First-principles data

HSE06 gives P on Si's site next to a vacancy of N in beta-Si3N4 (space group P63/m) (remark: P_Si–v_N can rearrange into a lower defect; shallow levels aren't counted) a highest stable charge of 2 e and a lowest stable charge of -3 e.
r2SCAN gives double perovskite NaNd2IrO6 (010) (terminated by O over O, from the bulk band edges) (remark: 4f levels left out) an ionization energy of 4.7 eV.